Calculated properties

transition-state theory on PBEsol gives a single Sb adatom at an A step (with a square microfacet) of Pd(111) (remark: the same calculation in r2SCAN+rVV10 missed its lab check on barriers) a single-path rate of terrace migration by hopping at 25 °C of 2.4e+10 s⁻¹ and a single-path rate of terrace migration by hopping at 100 °C of 6.1e+10 s⁻¹.
transition-state theory on r2SCAN+rVV10 gives a single Ti adatom at an A step (with a square microfacet) of Ag(111) (remark: this method missed its lab check on barriers; the adatom is metastable, as it's lower once it enters or rearranges the surface; only a scale, as the barrier is under 3 kT) a single-path rate of terrace migration by hopping at 25 °C of 1.4e+12 s⁻¹, a single-path rate of terrace migration by hopping at 100 °C of 1.4e+12 s⁻¹, a single-path rate of terrace migration by hopping at 250 °C of 1.5e+12 s⁻¹ and a single-path rate of terrace migration by hopping at 400 °C of 1.6e+12 s⁻¹.
transition-state theory on PBEsol predicts that a single Nb atom adsorbed at the B step edge (triangular microfacet) of Ti(0001) (remark: the same calculation in r2SCAN+rVV10 missed its lab check on barriers; the adatom is metastable, as it's lower once it enters or rearranges the surface; the program warned about an electronic state; only a scale, as the barrier is under 3 kT) has a single-path rate of terrace migration by hopping at 25 °C of 5.8e+11 s⁻¹, a single-path rate of terrace migration by hopping at 100 °C of 7.8e+11 s⁻¹, a single-path rate of terrace migration by hopping at 250 °C of 1.1e+12 s⁻¹ and a single-path rate of terrace migration by hopping at 400 °C of 1.3e+12 s⁻¹.
transition-state theory on r2SCAN+rVV10 with PBEsol's prefactor predicts that an isolated Zr adatom at a close-packed step edge of V(110) (remark: this method missed its lab check on barriers; the search for paths was incomplete; the program warned about an electronic state; only a scale, as the barrier is under 3 kT) has a single-path rate of terrace migration by hopping at 250 °C of 1.3e+11 s⁻¹ and a single-path rate of terrace migration by hopping at 400 °C of 2.4e+11 s⁻¹.
transition-state theory on PBEsol with r2SCAN+rVV10's prefactor predicts that a single Mn atom adsorbed at the B step edge (triangular microfacet) of Os(0001) (remark: the same calculation in r2SCAN+rVV10 missed its lab check on barriers) has a single-path rate of terrace migration by hopping at 25 °C of 1e+08 s⁻¹, a single-path rate of terrace migration by hopping at 100 °C of 7.7e+08 s⁻¹, a single-path rate of terrace migration by hopping at 250 °C of 7.8e+09 s⁻¹ and a single-path rate of terrace migration by hopping at 400 °C of 2.8e+10 s⁻¹.
transition-state theory on RPBE with PBEsol's prefactor predicts that a single Nb atom adsorbed at the B step edge (triangular microfacet) of Pt(111) (remark: the same calculation in r2SCAN+rVV10 missed its lab check on barriers; the adatom is metastable, as it's lower once it enters or rearranges the surface) has a single-path rate of terrace migration by hopping at 25 °C of 2.7e+09 s⁻¹, a single-path rate of terrace migration by hopping at 100 °C of 1.2e+10 s⁻¹, a single-path rate of terrace migration by hopping at 250 °C of 6.2e+10 s⁻¹ and a single-path rate of terrace migration by hopping at 400 °C of 1.6e+11 s⁻¹.
transition-state theory on RPBE gives a single Cu adatom at a close-packed step of Ni(100) (remark: the same calculation in r2SCAN+rVV10 missed its lab check on barriers) a single-path rate of terrace migration by hopping at 25 °C of 22000 s⁻¹, a single-path rate of terrace migration by hopping at 100 °C of 960000 s⁻¹, a single-path rate of terrace migration by hopping at 250 °C of 7e+07 s⁻¹ and a single-path rate of terrace migration by hopping at 400 °C of 7.6e+08 s⁻¹.
transition-state theory on r2SCAN+rVV10 gives an isolated zinc adatom at a B step on Zn(0001) (remark: this method missed its lab check on barriers; only a scale, as the barrier is under 3 kT) a single-path rate of terrace migration by hopping at 25 °C of 2.8e+11 s⁻¹, a single-path rate of terrace migration by hopping at 100 °C of 3.4e+11 s⁻¹, a single-path rate of terrace migration by hopping at 250 °C of 4.2e+11 s⁻¹ and a single-path rate of terrace migration by hopping at 400 °C of 4.8e+11 s⁻¹.
transition-state theory on RPBE with PBEsol's prefactor gives a single Al adatom at an A step (with a square microfacet) of Zr(0001) (remark: the same calculation in r2SCAN+rVV10 missed its lab check on barriers; the program warned about an electronic state; the slab's magnetism may be an artefact; only a scale, as the barrier is under 3 kT) a single-path rate of terrace migration by hopping at 250 °C of 2.6e+11 s⁻¹ and a single-path rate of terrace migration by hopping at 400 °C of 4.7e+11 s⁻¹.
transition-state theory on RPBE with r2SCAN+rVV10's prefactor predicts that an isolated Co adatom at a close-packed step edge of Au(100) (remark: the same calculation in r2SCAN+rVV10 missed its lab check on barriers) has a single-path rate of terrace migration by hopping at 25 °C of 0.034 s⁻¹, a single-path rate of terrace migration by hopping at 100 °C of 24 s⁻¹, a single-path rate of terrace migration by hopping at 250 °C of 41000 s⁻¹ and a single-path rate of terrace migration by hopping at 400 °C of 2.5e+06 s⁻¹.
transition-state theory on PBEsol with r2SCAN+rVV10's prefactor predicts that a single Sb atom adsorbed at the B step edge (triangular microfacet) of Ir(111) (remark: the same calculation in r2SCAN+rVV10 missed its lab check on barriers) has a single-path rate of terrace migration by hopping at 25 °C of 1.3e+07 s⁻¹, a single-path rate of terrace migration by hopping at 100 °C of 1.4e+08 s⁻¹, a single-path rate of terrace migration by hopping at 250 °C of 2.3e+09 s⁻¹ and a single-path rate of terrace migration by hopping at 400 °C of 1.1e+10 s⁻¹.
transition-state theory on PBEsol with r2SCAN+rVV10's prefactor predicts that a single Pt atom adsorbed at the B step edge (triangular microfacet) of Al(111) (remark: the same calculation in r2SCAN+rVV10 missed its lab check on barriers; the adatom is metastable, as it's lower once it enters or rearranges the surface; the prefactor is assumed, and may be tenfold off; only a scale, as the barrier is under 3 kT) has a single-path rate of terrace migration by hopping at 400 °C of 2e+11 s⁻¹.
transition-state theory on PBEsol predicts that a single Mg adatom at a B step (with a triangular microfacet) of Rh(111) (remark: the same calculation in r2SCAN+rVV10 missed its lab check on barriers; only a scale, as the barrier is under 3 kT) has a single-path rate of terrace migration by hopping at 100 °C of 1.9e+11 s⁻¹, a single-path rate of terrace migration by hopping at 250 °C of 4e+11 s⁻¹ and a single-path rate of terrace migration by hopping at 400 °C of 6.1e+11 s⁻¹.
transition-state theory on RPBE with r2SCAN+rVV10's prefactor predicts that a single In adatom at a close-packed step of W(110) (remark: the same calculation in r2SCAN+rVV10 missed its lab check on barriers; only a scale, as the barrier is under 3 kT) has a single-path rate of terrace migration by hopping at 400 °C of 1.4e+11 s⁻¹.